DFT results

Calculations on trigonal Ti₃Si₅C₈ [#156] with MACE-MPA-0 (machine-learned potential) yield an E_f of -0.13 eV atom⁻¹. Calculations on substitutional Au on the Pt site (Au_Pt) in rhombohedral Pt₃NiSe₈ [#166] (1 in 12) with r2SCAN+rVV10 yield an a-axis length of 7.298 angstrom, a unit-cell parameter c of 17.07 angstrom, an average distance from the dopant site to its 6 nearest neighbors of 2.569 angstrom and a relative change in volume per atom of 0.041 %. Calculations on substitutional Zn on the Al site (Zn_Al) in rhombohedral CaAl₂B₂O₇ [#155] (1 in 8) with r2SCAN yield a net μ_spin per cell of 1 Bohr magnetons and a maximum site-projected spin moment of 0.381 Bohr magnetons. With mBEEF, we obtain for neutral interstitial H (Hᵢ) in tetragonal Ti₂NiAl [#123] (32-atom cell, from the pure elements) (remark: doubtful: it includes the strain energy of another functional's geometry) a formation energy E_f of -0.23 eV.